[r2SCAN] rhombohedral ordered In0.5Ga0.5As0.75Sb0.25 (R3m), Si substituting for Ga (site 2 of 2), 1 of 8 replaced (remark: doubtful: it includes the strain energy of another functional's geometry): substitution energy E_sub = 1.46 eV
[r2SCAN] cubic BAs (F-43m), S substituting for As, 1 of 16 replaced (remark: doubtful: it includes the strain energy of another functional's geometry): substitution energy E_sub = 1.63 eV
[r2SCAN] cubic Ni2Zr4N (Fd-3m), Ti substituting for Zr (6-fold site), 1 of 16 replaced: substitution energy E_sub = 0.00 eV
[PET-OMat-S (machine-learned potential)] SnGeSiN4 (Imma), Sb substituting for Ge, 1 in 4: substitution energy E_sub = 1.54 eV
[r2SCAN+rVV10] trigonal Pd2Si (P31m), Al substituting for Si (site 2 of 2), 1 of 9 replaced (remark: doubtful: it includes the strain energy of another functional's geometry): substitution energy E_sub = -0.02 eV
[r2SCAN] rhombohedral Mg2Ag2CO (R3m), P substituting for C, -0.8% biaxial strain in the (0001) plane (indexed on the ordered cell), 1 in 4 (remark: doubtful: it includes the strain energy of another functional's geometry): substitution energy E_sub = -2.12 eV
[r2SCAN] triclinic PtPdGe (P1), Bi substituting for Ge (site 1 of 3), 1 of 9 replaced: substitution energy E_sub = 1.34 eV
[PBE+D3(BJ)] cinnabar (HgS) (P3_221), N substituting for S, 1 of 12 replaced: substitution energy E_sub = 3.66 eV
[PET-MAD-S 1.6 (machine-learned potential)] tetragonal Al12Hf3Sc (P4mm), Si substituting for Al (site 7 of 8), 1 of 24 replaced: substitution energy E_sub = 0.17 eV
[PBE] hexagonal GaInO3 (P6_3/mmc), Ge substituting for Ga, 1 of 6 replaced: substitution energy E_sub = 1.42 eV
[PBE+D3(BJ)] orthorhombic Al2NP (C222), O substituting for P, +0.8% biaxial strain in the (110) plane (indexed on the ordered cell), 1 in 8 (remark: doubtful: it includes the strain energy of another functional's geometry): substitution energy E_sub = -3.54 eV
[PBE] tetragonal ordered Sn0.2Si0.3Ge0.5 (I-4m2), B substituting for Si (site 1 of 2), 1 of 9 replaced (remark: doubtful: it includes the strain energy of another functional's geometry): substitution energy E_sub = 1.08 eV
[PBE+D3(BJ)] Mo4S5Se3 (P3m1), In substituting for Mo (site 3 of 4), 1 in 12: substitution energy E_sub = 4.55 eV
[SevenNet-l3i5 (machine-learned potential)] tetragonal NbO2 (I4_1/a), Sb substituting for Nb, 1 of 8 replaced: substitution energy E_sub = 3.60 eV
[MACE-MPA-0+D3(BJ) (machine-learned potential)] rhombohedral ZnSiN2 (R3m), Bi substituting for Zn, 1 of 7 replaced: substitution energy E_sub = 3.06 eV
[LDA] trigonal ordered In0.25Ga0.75Se0.75S0.25 (P3m1), Hg substituting for In, 1 of 4 replaced (remark: doubtful: it includes the strain energy of another functional's geometry): substitution energy E_sub = 1.18 eV